First-principles data

With r²SCAN, we obtain for an In atom (bonded to 5 O; to 6 O without the defect; 2.10 Å from the defect) at an O vacancy (charge +2; the missing O was bonded to 3 In and 1 Zn; nearest metals In at 2.1 Å, Zn at 2.2 Å, In at 2.4 Å, In at 2.9 Å and Ga at 3.0 Å) in amorphous InGaZnO4 (remark: not checked against measurements; a learned potential made the glass; without the cell's charged background, about 0.2 eV higher per unit of positive charge; with the core hole its sign may differ) an initial-state In 1s binding-energy shift (relative to its element's mean in the defect-free film) of 0.29 eV and an initial-state In 1s binding-energy shift (relative to the same atom without the defect) of 0.38 eV.